Simulation summary

LAK on r2SCAN geometries run on a-In-Ga-O (cation ratio In:Ga = 1:5), O atom (bonded to 1 In and 2 Ga at 1.81 to 2.12 Å), sample 4, generated by quenching, no defect introduced (remark: such values missed their lab check; a learned potential made the glass) finished: C_Q(¹⁷O) = 5.44 MHz
HSE06 on r2SCAN geometries run on a-In-Zn-O (cation ratio In:Zn = 1:2), O atom (bonded to 3 In and 1 Zn; 2.97 Å from the defect) at interstitial H (charge -1; as H on metal; nearest metals Zn at 1.9 Å, In at 1.9 Å, Zn at 1.9 Å, Zn at 3.2 Å and Zn at 3.2 Å) (remark: such values missed their lab check; a learned potential made the glass; usually not the lowest form at this charge; includes a lasting rearrangement of the glass) finished: C_Q(¹⁷O) = 3.75 MHz
r2SCAN run on amorphous InGaZnO_x (In/Ga/Zn molar ratio 2/3/1), O atom (bonded to 1 In, 1 Ga and 1 Zn; 2.82 Å from the defect) at an O vacancy (charge 0; the missing O was bonded to 2 In and 1 Ga; nearest metals Ga at 1.5 Å, In at 1.7 Å, In at 2.5 Å, Ga at 2.8 Å and Zn at 3.1 Å) (remark: such values missed their lab check; a learned potential made the glass) finished: C_Q(¹⁷O) = 5.85 MHz, asymmetry parameter η of the electric field gradient tensor = 0.52
r2SCAN with semicore states run on a-In-Zn-O (cation ratio In:Zn = 2:1), O atom (bonded to 2 In and 2 Zn at 2.06 to 2.15 Å), sample 4, generated by quenching, no defect introduced (remark: such values missed their lab check; a learned potential made the glass) finished: C_Q(¹⁷O) = -1.46 MHz
LAK on r2SCAN geometries run on a-In-Ga-O (cation ratio In:Ga = 2:1), O atom (bonded to 2 In and 1 Ga at 1.88 to 2.13 Å), sample 8, generated by quenching, no defect introduced (remark: such values missed their lab check; a learned potential made the glass) finished: C_Q(¹⁷O) = -3.22 MHz
LAK on r2SCAN geometries run on amorphous InGaZnO_x (In/Ga/Zn molar ratio 1/2/1), O atom (bonded to 2 Ga and 2 Zn; 3.75 Å from the defect) at interstitial H (charge +1; as a hydroxyl; nearest metals Zn at 2.4 Å, Ga at 2.5 Å, In at 2.7 Å, Zn at 2.8 Å and Zn at 2.9 Å) (remark: such values missed their lab check; a learned potential made the glass) finished: C_Q(¹⁷O) = 3.12 MHz
LAK on r2SCAN geometries run on a-Ga-Zn-O (cation ratio Ga:Zn = 2:1), O atom (bonded to 2 Ga and 1 Zn; 3.70 Å from the defect) at interstitial H (charge -1; as a hydroxyl; nearest metals Ga at 2.2 Å, Ga at 2.2 Å, Zn at 2.4 Å, Ga at 2.9 Å and Ga at 3.1 Å) (remark: such values missed their lab check; a learned potential made the glass; metals trap two of the electrons) finished: C_Q(¹⁷O) = 4.84 MHz
r2SCAN with semicore states run on amorphous In2O3, O atom (bonded to 3 In at 2.10 to 2.17 Å), defect-free, quenched sample 7 (remark: such values missed their lab check; a learned potential made the glass) finished: C_Q(¹⁷O) = 1.89 MHz
HSE06 on r2SCAN geometries run on a-In-Ga-O (cation ratio In:Ga = 1:1), O atom (bonded to 2 In and 1 Ga; 2.59 Å from the defect) at an O vacancy holding one H (charge -1; as H on metal; the missing O was bonded to 2 In and 2 Ga; nearest metals Ga at 1.9 Å, In at 2.1 Å, In at 2.2 Å, Ga at 2.3 Å and Ga at 3.6 Å) (remark: such values missed their lab check; a learned potential made the glass; metals trap two of the electrons, and in HSE06 such forms are almost never as stable as charge +1) finished: C_Q(¹⁷O) = 5.70 MHz
LAK on r2SCAN geometries run on amorphous In-Ga-Zn oxide (In:Ga:Zn = 1:3:6), O atom (bonded to 1 In and 3 Zn; 3.17 Å from the defect) at interstitial H (charge +1; as a hydroxyl; nearest metals Ga at 2.4 Å, Zn at 2.6 Å, Zn at 2.6 Å, Ga at 2.8 Å and Zn at 3.1 Å) (remark: such values missed their lab check; a learned potential made the glass; the sign means little, as η is near 1) finished: C_Q(¹⁷O) = 1.53 MHz
HSE06 on r2SCAN geometries run on amorphous Ga-Zn oxide (Ga:Zn = 5:1), O atom (bonded to 3 Ga; to 4 Ga without the defect; 3.84 Å from the defect) at interstitial H (charge +1; as a hydroxyl; nearest metals Ga at 2.4 Å, Ga at 2.4 Å, Ga at 2.4 Å, Ga at 2.5 Å and Ga at 2.9 Å) (remark: such values missed their lab check; a learned potential made the glass) finished: C_Q(¹⁷O) = 4.22 MHz
r2SCAN with semicore states run on amorphous Ga-Zn oxide (Ga:Zn = 1:1), O atom (bonded to 2 Ga and 1 Zn at 1.84 to 1.95 Å), defect-free, quenched sample 4 (remark: such values missed their lab check; a learned potential made the glass) finished: C_Q(¹⁷O) = 4.63 MHz